H_i near the Si3N4/GaN interfaces (polar faces of GaN), 3.7 Å into the GaN from interface 1, the Ga face, (0001), of GaN against Si3N4, bonded to 1 N at charge +1, bonded to 2 Ga at charge -1, Fermi level at the VBM of GaN, against H2 molecules; HISS (remark: one site in one model; its depth differs with its charge; not checked against measurements); defect formation energy in charge state -1: 5.43 eV
zinc substituting for aluminum near the interface of amorphous Al2O3 on amorphous InGaZnO4, 5.0 Å into the amorphous Al2O3 from interface 1, at a site bonded to 5 O, Fermi level at the VBM of amorphous InGaZnO4, against hcp Zn and fcc Al; r²SCAN (remark: one site in one model; not converged with the cell's size; not checked against measurements); defect formation energy in charge state -1: 6.92 eV
PtO(CH2CHCH2)* on Pt(111); optB88-vdW//rev-vdW-DF2 (remark: the same calculation in rev-vdW-DF2 missed its lab check); formation energy taking Pt(s), CH4(g), H2O(g) and H2(g) as the reference states: 3.96 eV
zinc substituting for hafnium near the interface of amorphous HfO2 on amorphous In3GaZn2O8, site 2.0 Å deep on the a-HfO2 side of interface 1, coordinated by 8 O, EF = E_VBM(a-In3GaZn2O8), μ_Zn and μ_Hf from bulk hcp Zn and hcp Hf; HSE (remark: one site in one model; includes a wider rearrangement of the stack; a hybrid's energy for a metal is a doubtful reference; not checked against measurements); defect formation energy in charge state 0: 8.69 eV
H adatom on Ir(111) precovered with 3.9 N atoms per nm², in-plane cell area 1.03 nm²; rev-vdW-DF2 (remark: this method missed its lab check on clean surfaces); ΔEf (vs. H2(g)): -0.44 eV; adsorption energy relative to that on the clean surface (positive = destabilized): 0.06 eV
AlH(CH3) adsorbed on Al-terminated RuAl(100) precovered with 1.9 chd per nm², 1.61 nm² cell, chd: 1,3-cyclohexadiene; optB88-vdW//rev-vdW-DF2 (remark: the same calculation in rev-vdW-DF2 missed its lab check on clean surfaces); E_form (ref. Al(s), CH4(g)): -0.07 eV
SiH2CH3(ads) on (Co,Si)-terminated CoSi(100) with PF3(ads) already present at 4.3 nm⁻², in-plane cell area 1.17 nm²; r2SCAN+rVV10//rev-vdW-DF2 (remark: the same calculation in rev-vdW-DF2 missed its lab check on clean surfaces; the slab's lower magnetic state isn't used); energy of formation from CH4(g), SiH4(g) and H2(g): -0.72 eV; adsorption energy relative to that on the clean surface (positive = destabilized): 0.53 eV
N(CH3)2 on Al-precovered (17.2 nm⁻²), Al-terminated Al3Ta(110), in-plane cell area 1.4 nm²; rev-vdW-DF2 (remark: this method missed its lab check on clean surfaces); energy of formation from CH4(g), NH3(g) and H2(g): 0.66 eV; adsorption energy relative to that on the clean surface (positive = destabilized): 0.05 eV
interstitial O near the interface of amorphous HfO2 on amorphous In2O3, 3.1 Å into the amorphous HfO2 from interface 1, bonded to 3 Hf at charge 0, bonded to 3 Hf at charge -2, Fermi level at the VBM of amorphous In2O3, against O2 molecules; r²SCAN (remark: one site in one model; includes a wider rearrangement of the stack; the defect moves or rebonds away from this site; not converged with the cell's size; its depth differs with its charge; not checked against measurements); defect formation energy in charge state -2: 1.15 eV
CH2C(CH)CH2 on the Hf/N-terminated (100) surface of HfN; optB88-vdW//rev-vdW-DF2 (remark: the same calculation in rev-vdW-DF2 missed its lab check); formation energy relative to CH4(g) and H2(g): 3.28 eV
interstitial O2 in a-InGaZnO with In:Ga:Zn = 2:1:3, at a site beside a void where it rests at charge 0 as a triplet O2 molecule, with O bonded to Zn at 2.36 Å, Zn at 2.43 Å, and O bonded to Zn at 2.20 Å, Fermi level at the conduction band minimum, against O2 gas; HSE (remark: a learned potential made the glass; not checked against measurements, and a related check on crystals missed; without dispersion; one site in one model; includes a lasting rearrangement of the glass); formation energy in charge state -2: 0.37 eV
Ge on Si's site near the interface of SiO2 on Si0.75Ge0.25(110) strained to Si, 2.0 Å into the amorphous SiO2 from interface 1, at a site bonded to 4 O, Fermi level at the VBM of Si0.75Ge0.25, against Ge and Si; HSE (remark: one site in one model; not checked against measurements); defect formation energy in charge state 0: 3.52 eV
interstitial H near the Al2O3–GaAs(001) interface (As-terminated GaAs), 1.0 Å into the GaAs from interface 2, the lower As-terminated (001) face of GaAs against Al2O3, bonded to 1 As at charge +1, bonded to 1 As at charge -1, Fermi level at the VBM of GaAs, against H2 molecules; r²SCAN (remark: one site in one model; not checked against measurements); defect formation energy in charge state +1: -0.37 eV; defect formation energy in charge state 0: 0.37 eV; defect formation energy in charge state -1: 0.78 eV
atomic Si adsorbed on Mo(110) precovered with 11.4 Si per nm², 1.75 nm² cell; r2SCAN+rVV10//rev-vdW-DF2 (remark: the same calculation in rev-vdW-DF2 missed its lab check on clean surfaces); formation energy relative to SiH4(g) and H2(g): -0.94 eV
surface-bound NiHCl on aluminum-terminated NiAl(100); RPBE//rev-vdW-DF2 (remark: the same calculation in rev-vdW-DF2 missed its lab check); E_form (ref. Ni(s), HCl(g)): -2.58 eV
C2H5* on Al-terminated D0₂₃ (tI16) ZrAl3(110); optB88-vdW//rev-vdW-DF2 (remark: the same calculation in rev-vdW-DF2 missed its lab check); formation energy relative to CH4(g) and H2(g): 0.89 eV
S on O's site near the interface of amorphous HfO2 on monolayer MoS2, 6.0 Å into the amorphous HfO2 from interface 1, at a site bonded to 3 Hf, Fermi level at the VBM of monolayer MoS2, against orthorhombic S8 and O2 molecules; r2SCAN+rVV10 (remark: one site in one model; not checked against measurements); defect formation energy in charge state +2: 2.25 eV; defect formation energy in charge state +1: 3.36 eV; defect formation energy in charge state 0: 3.54 eV
nitrogen substituting for oxygen near the interface of amorphous Al2O3 on amorphous InGaZn4O7, 2.3 Å into the amorphous Al2O3 from interface 1, at a site bonded to 4 Al, Fermi level at the VBM of amorphous InGaZn4O7, against N2 molecules and O2 molecules; HSE (remark: one site in one model; not checked against measurements); defect formation energy in charge state +1: 3.78 eV; defect formation energy in charge state 0: 5.50 eV; defect formation energy in charge state -1: 7.40 eV
interstitial H near the interface of SiO2 on relaxed Si0.25Ge0.75(001), 1.0 Å into the amorphous SiO2 from interface 2, bonded to 1 Ge + 1 Si at charge +1, bonded to 1 Si at charge -1, Fermi level at the VBM of Si0.25Ge0.75, against H2 molecules; HSE (remark: one site in one model; not checked against measurements); defect formation energy in charge state +1: 0.95 eV; defect formation energy in charge state 0: 1.52 eV
N on O's site near the interface of SiO2 on Si(001), 0.5 Å into the amorphous SiO2 from interface 2, at a site bonded to 2 Si, Fermi level at the VBM of Si, against N2 molecules and O2 molecules; r²SCAN (remark: one site in one model; not checked against measurements); defect formation energy in charge state 0: 4.27 eV; defect formation energy in charge state -1: 4.29 eV
interstitial oxygen near the interface between Si4O5N2 and Si(001), 0.1 Å into amorphous Si4O5N2 from interface 1, bonded to 2 Si at charge 0 and to 2 Si at charge -2, EF at the Si VBM, O2 molecule reference; HISS (remark: one site in one model; not checked against measurements); defect formation energy in charge state 0: -4.20 eV
SiH3SiHSiH3 on Ni-terminated δ-Ni2Si(100) (b < a < c setting) with 2.9 PF3 nm⁻² preadsorbed, in-plane cell area 1.05 nm²; rev-vdW-DF2 (remark: this method missed its lab check on clean surfaces; the layer rearranges into a higher form than its reference, and a lower one may exist; an adsorbate has partly split); formation energy relative to SiH4(g) and H2(g): -2.96 eV
interstitial O atom close to the interface between Al2O3 and 4H-SiC(0001), 0.5 Å into the amorphous Al2O3 from interface 2, the C face, (000-1), of 4H-SiC against Al2O3, bonded to 3 Al at charge 0, bonded to 4 Al at charge -2, Fermi level at the VBM of 4H-SiC, against O2 molecules; r²SCAN (remark: one site in one model; includes a wider rearrangement of the stack; the defect moves or rebonds away from this site; its depth differs with its charge; not checked against measurements); defect formation energy in charge state -2: -0.85 eV
interstitial-type O defect near the boundary of non-crystalline SiO2 on non-crystalline InGaZnO4, 1.8 Å into the amorphous SiO2 from interface 1, bonded to 2 Si at charge +2, bonded to 2 Si at charge -2, Fermi level at the VBM of amorphous InGaZnO4, against O2 molecules; HSE (remark: one site in one model; includes a wider rearrangement of the stack; the defect moves or rebonds away from this site; not converged with the cell's size; not checked against measurements); defect formation energy in charge state +1: 0.84 eV